Computed values

CuHf2 in I4/mcm, no. 140 by r2SCAN+rVV10 => enthalpy of formation -0.09 eV/atom
β-Ga2O3 in C2/m by r2SCAN+rVV10 => enthalpy of formation -2.15 eV/atom; vs experiment: formation enthalpy = -1089.1 kJ/mol (monoclinic, 298 K)
Ba3O(OH)4 in P-3m1 by optB86b-vdW => enthalpy of formation -1.98 eV/atom
NH4GaBr4 in I4_1/a, no. 88 by HSE06+D3 => enthalpy of formation -0.76 eV/atom
ordered InSiTe1.5Se1.5 in R3, no. 146 by rev-vdW-DF2 => enthalpy of formation -0.31 eV/atom
Al2Rb2Sb2O7 in P-3m1, no. 164 by DFT (r2SCAN) => enthalpy of formation -2.33 eV/atom
Sc2Ti3C5 in R-3m by DFT (r2SCAN) => enthalpy of formation -0.70 eV/atom
LaPt2Cd2 in I4/mmm by DFT (PBEsol) => enthalpy of formation -0.67 eV/atom
NbIrO2Cl4 in Cm, no. 8 by r2SCAN+rVV10 => enthalpy of formation -1.45 eV/atom
Zn2Pd3Sr in P6/mmm, no. 191 by DFT (r2SCAN) => enthalpy of formation -0.65 eV/atom
B2 rhodium silicide by DFT (PBEsol) => enthalpy of formation -0.62 eV/atom; vs experiment: RhSi (P213): formation enthalpy = -122.17 kJ/mol
ordered Y2Se1.5S1.5 in R32, no. 155 by DFT (r2SCAN) => enthalpy of formation -2.27 eV/atom
cubic Laves phase Os2U by DFT (r2SCAN) => enthalpy of formation -0.14 eV/atom
bismuth orthoborate in R-3c, no. 167 by hybrid DFT (HSE06) => enthalpy of formation -1.84 eV/atom
Bi2Mg4Te3I2 in P-3m1 by optB86b-vdW => enthalpy of formation -0.74 eV/atom
Dy3S4 in I-43d by DFT (r2SCAN) => enthalpy of formation -2.30 eV/atom
OsMoB2C in P6_3mc, no. 186 by DFT (PBE) => enthalpy of formation -0.07 eV/atom
tin(II) sulfide in Pmn2_1, no. 31 by r2SCAN+rVV10 => enthalpy of formation -0.47 eV/atom; vs experiment: SnS (Pnma): formation enthalpy = -0.518 eV/atom (298 K)
Na2GeSeCl2 in Pmn2_1, no. 31 by r2SCAN+rVV10 => enthalpy of formation -1.48 eV/atom
IrScGe in P-62m, no. 189 by r2SCAN+rVV10 => enthalpy of formation -1.03 eV/atom
Ni3Ti2NaSb3 in Imm2, no. 44 by DFT (r2SCAN) => enthalpy of formation -0.58 eV/atom
B2TeO6 in P-1, no. 2 by r2SCAN+rVV10 => enthalpy of formation -1.85 eV/atom
Pd2Ni2Ac3La in Pmm2, no. 25 by DFT (PBEsol) => enthalpy of formation -0.49 eV/atom
OsPt2S6 in C2/m, no. 12 by DFT (r2SCAN) => enthalpy of formation -0.31 eV/atom